Task: estimate the r2SCAN meta-GGA result for Ag₁₆Mg₇CdO₃₂ (space group I4̄).
Answer: calculated density 6.47 g/cm^3, decomposition energy (negative if stable) 80 meV/atom and E_coh per atom 3.47 eV per atom

Q: What does r2SCAN+rVV10 give for Hf₂Pb (space group I4/mmm) (spin-unpolarized)?
A: The calculated density is 13.78 g/cm^3, the E_coh per atom is 5.58 eV per atom and the density of states at the Fermi energy is 0.802 per eV per atom.

Q: What does r2SCAN+rVV10 give for Y5Ir2O12 (space group C2/m)?
A: The calculated density is 6.80 g/cm^3, the decomposition energy (negative if stable) is 13 meV/atom and the E_coh per atom is 6.66 eV per atom.

Task: estimate the r2SCAN meta-GGA result for Li₃₂TiTa₃₁O₆₄ (space group P6̄m2).
Answer: calculated density 9.46 g/cm^3, decomposition energy (negative if stable) 3 meV/atom, E_coh per atom 6.37 eV per atom and density of states at the Fermi energy 0.05 per eV per atom

Task: estimate the r2SCAN meta-GGA result for Ba₂As (space group I4/mmm).
Answer: calculated density 5.09 g/cm^3, decomposition energy (negative if stable) 73 meV/atom, E_coh per atom 3.36 eV per atom and density of states at the Fermi energy 0.48 per eV per atom

Task: estimate the r2SCAN meta-GGA result for Ba₄PbO₆ (space group R3̄c).
Answer: calculated density 6.89 g/cm^3, decomposition energy (negative if stable) 1 meV/atom and E_coh per atom 4.96 eV per atom

Task: estimate the r2SCAN+rVV10 result for LiIrGe₄ (space group I4/mcm).
Answer: calculated density 8.68 g/cm^3, decomposition energy (negative if stable) 7 meV/atom, E_coh per atom 4.50 eV per atom and density of states at the Fermi energy 0.14 per eV per atom

Task: estimate the r2SCAN meta-GGA result for Tl₂NpF₆ (space group Cmcm).
Answer: calculated density 8.05 g/cm^3, decomposition energy (negative if stable) -2 meV/atom and E_coh per atom 4.64 eV per atom

Q: What does r2SCAN meta-GGA give for Pd3Se2 (space group Cmcm)?
A: The calculated density is 9.20 g/cm^3, the decomposition energy (negative if stable) is 76 meV/atom, the E_coh per atom is 3.72 eV per atom and the density of states at the Fermi energy is 0.54 per eV per atom.

Q: What does DFT (PBEsol) give for Hf₃BN₂ (space group Cmcm)?
A: The calculated density is 13.44 g/cm^3, the decomposition energy (negative if stable) is 32 meV/atom and the density of states at the Fermi energy is 0.28 per eV per atom.

Task: estimate the r2SCAN+rVV10 result for tricalcium aluminate (space group I4/mmm).
Answer: calculated density 3.58 g/cm^3, decomposition energy (negative if stable) 39 meV/atom and E_coh per atom 6.15 eV per atom
In the lab, Ca3Al2O6 (β, Pa-3) shows a density of 3.04 g/cm³.

Q: What does PBE0 give for Cs₈Cd₇In₈RuF₄₈ (space group Cm)?
A: The calculated density is 4.69 g/cm^3 and the decomposition energy (negative if stable) is 5 meV/atom.

Task: estimate the r2SCAN+rVV10 result for rock salt tin arsenide (space group Fm3̄m).
Answer: calculated density 6.86 g/cm^3, decomposition energy (negative if stable) -8 meV/atom, E_coh per atom 3.35 eV per atom and density of states at the Fermi energy 0.30 per eV per atom

Q: What does r2SCAN+rVV10 give for Cd₂SbI (space group Pna2₁)?
A: The calculated density is 5.30 g/cm^3, the decomposition energy (negative if stable) is 46 meV/atom and the E_coh per atom is 1.98 eV per atom.

Task: estimate the r2SCAN+rVV10 result for In₂AlN₃ (space group Cmc2₁).
Answer: calculated density 6.12 g/cm^3, decomposition energy (negative if stable) 8 meV/atom and E_coh per atom 4.56 eV per atom

Task: estimate the r2SCAN meta-GGA result for Er₄P₃Te (space group P6₃/mmc).
Answer: calculated density 7.88 g/cm^3, decomposition energy (negative if stable) -11 meV/atom and density of states at the Fermi energy 0.17 per eV per atom

Task: estimate the r2SCAN+rVV10 result for Li₂AuSb (space group F4̄3m).
Answer: calculated density 7.96 g/cm^3, decomposition energy (negative if stable) 1 meV/atom, E_coh per atom 3.02 eV per atom and density of states at the Fermi energy 0.05 per eV per atom

Q: What does r2SCAN+rVV10 give for Sr₂Sn (space group Pnma)?
A: The calculated density is 4.33 g/cm^3, the decomposition energy (negative if stable) is -68 meV/atom and the E_coh per atom is 3.22 eV per atom.
In experiments on it, the density is 4.29 g/cm³ (NiSiTi type, X-ray diffraction).

Task: estimate the r2SCAN meta-GGA result for Pd5Te7 (space group C2/m).
Answer: calculated density 8.09 g/cm^3, decomposition energy (negative if stable) 103 meV/atom, E_coh per atom 3.28 eV per atom and density of states at the Fermi energy 0.51 per eV per atom

Task: estimate the r2SCAN+rVV10 result for Er₂CuAl (space group Fm3̄m).
Answer: calculated density 8.26 g/cm^3, decomposition energy (negative if stable) 68 meV/atom and density of states at the Fermi energy 0.62 per eV per atom

Q: What does r2SCAN+rVV10 give for YCu₃Te₃ (space group R3̄)?
A: The calculated density is 6.71 g/cm^3, the decomposition energy (negative if stable) is 44 meV/atom and the E_coh per atom is 4.06 eV per atom.
In experiments on YCu3Te3 (trigonal, P-3), the density is 6.4 g/cm³ (directly measured, not X-ray).

Q: What does r2SCAN meta-GGA give for Zr5CuPb3 (space group P63/mcm)?
A: The calculated density is 9.64 g/cm^3, the decomposition energy (negative if stable) is -43 meV/atom, the E_coh per atom is 4.93 eV per atom and the density of states at the Fermi energy is 0.68 per eV per atom.

Task: estimate the r2SCAN meta-GGA result for Tb₂Ir₂In (space group C2/c).
Answer: calculated density 12.51 g/cm^3, decomposition energy (negative if stable) -17 meV/atom and density of states at the Fermi energy 0.73 per eV per atom

Task: estimate the r2SCAN+rVV10 result for Bi4SeS5 (space group P21/m).
Answer: calculated density 6.98 g/cm^3, decomposition energy (negative if stable) 6 meV/atom and E_coh per atom 3.27 eV per atom

Q: What does r2SCAN meta-GGA give for gallium nitride?
A: The calculated density is 6.11 g/cm^3, the decomposition energy (negative if stable) is -646 meV/atom and the E_coh per atom is 4.47 eV per atom.
In the lab, it shows a density of 6.1 g/cm³ (298 K) and a cohesive energy of 4.48 eV per atom (printed per chemical bond, four bonds per atom pair).

Q: What does r2SCAN meta-GGA give for BiPtS (space group P2₁3)?
A: The calculated density is 11.30 g/cm^3, the decomposition energy (negative if stable) is 57 meV/atom, the E_coh per atom is 4.00 eV per atom and the density of states at the Fermi energy is 0.47 per eV per atom.

Q: What does r2SCAN meta-GGA give for Sr₂Ho₃Te₆ (space group C2/m)?
A: The calculated density is 6.22 g/cm^3, the decomposition energy (negative if stable) is 13 meV/atom and the density of states at the Fermi energy is 0.30 per eV per atom.

Q: What does r2SCAN+rVV10 give for Cu2HgSnS4 (space group I-4)?
A: The calculated density is 5.67 g/cm^3, the decomposition energy (negative if stable) is 14 meV/atom, the E_coh per atom is 3.48 eV per atom and the density of states at the Fermi energy is 0.00 per eV per atom.
Experimentally, Cu2HgSnS4 (stannite, I-42m) has a density of 5.646 g/cm³ (300 K, X-ray).

Q: What does r2SCAN+rVV10 give for Ce₅Zr₃O₁₆ (space group C222)?
A: The calculated density is 6.73 g/cm^3, the decomposition energy (negative if stable) is 41 meV/atom and the E_coh per atom is 7.29 eV per atom.

Q: What does r2SCAN+rVV10 give for Ba₂Si₅N₈ (space group Pmn2₁)?
A: The calculated density is 4.66 g/cm^3, the decomposition energy (negative if stable) is -24 meV/atom and the E_coh per atom is 5.89 eV per atom.

Task: estimate the r2SCAN meta-GGA result for Ca3LaPd4 (space group P4/mmm).
Answer: calculated density 6.34 g/cm^3, decomposition energy (negative if stable) 27 meV/atom, E_coh per atom 4.02 eV per atom and density of states at the Fermi energy 0.31 per eV per atom

Task: estimate the r2SCAN meta-GGA result for Sr₆Cu₃N₅ (space group P4₂mc).
Answer: calculated density 4.79 g/cm^3, decomposition energy (negative if stable) -14 meV/atom and E_coh per atom 3.93 eV per atom